Formula, Method, Contact coupling a of ¹³C at C1 [MHz]
"NV⁻ + Si(side) in a diamond host with lattice strain (+1%, +1%, +0.5%)", r2SCAN hyperfine tensor with core polarisation, 138